Boltzmann equation in r²SCAN+rVV10 predicts that CrGeS$_3$ (R-3, no. 148) has an off-diagonal share of the lattice thermal conductivity at 300 K from r2SCAN Boltzmann transport of 1.00 % and a mean phonon Γ/ω (r2SCAN+vdW, 300 K) of 0.5 %.

Boltzmann equation in r²SCAN gives MgAl$_2$GeN$_4$ (I-42m, no. 121) an off-diagonal share of the lattice thermal conductivity at 300 K from r2SCAN Boltzmann transport of 0.18 %, an anisotropy factor κ$_{lat}$(max)/κ$_{lat}$(min) at T = 300 K from the BTE with the r2SCAN meta-GGA of 1.04, a lattice contribution to the thermal conductivity along the least conducting axis at 300 K, calculated by solving the BTE with the r²SCAN functional of 89.98 W/m-K, an average relative linewidth ⟨Γ/ω⟩ at 300 K from the r2SCAN phonon Boltzmann equation of 0.25 % and a r2SCAN direction-averaged lattice thermal conductivity κ$_L$ at 300 K of 92.38 W/m-K.